First-principles data

With r2SCAN, we obtain for Mn2Co3Al [P63/mmc] a largest atomic moment of 3.80 μB, a magnetisation of 1.92 T, a size of the spin polarisation at Fermi level of 15 % and a lead of parallel spins over the best other order of 67 meV per magnetic atom.
Calculations on the Tl2GeS3(110) surface [#36] with r2SCAN (remark: perhaps lowered by a distortion) yield a surface energy of 0.14 J/m².
Calculations on ErRuO4 [#2] with r2SCAN yield a shear modulus of 76 GPa and a Young's modulus of 200 GPa.
Calculations on Ba5TeS4 [P63/mmc] with r2SCAN+rVV10 yield a formation energy of -2.35 eV per atom.
Calculations on FeHgSn2 [#1] with r2SCAN yield a formation energy of 0.05 eV per atom.
With r2SCAN, we obtain for Ca3Zr2As3 [I4/mmm] a volume of 25.2 Å³ per atom.
Calculations on K2Ba3Nb2Re2O13 [#63] with r2SCAN yield a magnetic moment of 0.00 μB per atom.
With r2SCAN+U, we obtain for CaCoTeO5 [#15] a density of 4.87 g/cm³ and an energy above competing phases of 15 meV/atom.